DFT results

* AgIn5 in I4/mcm, Sn substituting for In (9-fold site), 1 in 20: DFT-r2SCAN (remark: doubtful) ΔE_sub 0.35 eV
* CoCsF₃(11-20) slab in #194, 9.3 Å thick film: r2SCAN+rVV10 E_vac − E_CBM 3.60 eV
* Al₃GaIn₄N₈ in #8, neutral In vacancy (VIn) (site 4 of 4), supercell size: 32 atoms: DFT-r2SCAN calculated maximum gap around the Fermi energy 0.554 eV, calculated gap between the highest occupied and lowest unoccupied levels 0.554 eV
* Y2IrPt3Al4 in P-4m2, neutral Y vacancy, 40-atom cell: r2SCAN+SOC DOS near E_F (about ±0.4 eV) 0.490 states/eV per atom
* Se₃Ti₂ in #163: DFT-r2SCAN DOS near E_F (about ±0.4 eV) 0.653 states/eV per atom
* orthorhombic copper germanium selenide, Al substituting for Ge (AlGe), on 1 of 5 sublattice sites: DFT-PBEsol (remark: doubtful: it relaxed to a cell whose proportions differ from the given one's by over 8%) DOS near E_F (about ±0.4 eV) 0.245 states/eV per atom
* CuYZn in #157, Li substituting for Zn (LiZn), on 1 of 9 sublattice sites: DFT-PBEsol DOS near E_F (about ±0.4 eV) 0.709 states/eV per atom
* Co₂PtSi₂, thin (100)-oriented layer, slab thickness of about 13 Å, indexed in the ordered cell, Co atoms nearest the surface replaced with Ru: DFT-PBEsol DOS near E_F (about ±0.2 eV) 0.659 states/eV per atom
* SSe₇Sn₄ in #8, two-dimensional crystal, 1 ML: r2SCAN-L (remark: doubtful: it includes the strain energy of another functional's geometry) formation energy from the elements -0.40 eV atom⁻¹
* Co₃Cr in #123, Zn substituting for Co (ZnCo) (next to 8 Co and 4 Cr), on 1 of 24 sublattice sites: r2SCAN+rVV10 (remark: doubtful) DOS near E_F (about ±0.4 eV) 0.862 states/eV per atom, spin polarization near E_F -38.16 %, total magnetic moment per cell 37.84 μB, largest atomic spin magnetic moment 2.535 μB
* Ga₃Pt₂Sc₃(10-10) slab in #189, 18.3 Å thick film: mTASK E_vac − E_F 2.86 eV
* GaMgN₃Sn in #9, neutral Mg-on-Sn antisite (MgSn), supercell size: 36 atoms: DFT-PBEsol (remark: doubtful: the moment doesn't fit the electron count, so bands are partly filled on this k-mesh) calculated maximum gap around the Fermi energy 1.258 eV, calculated gap between the highest occupied and lowest unoccupied levels 0.000 eV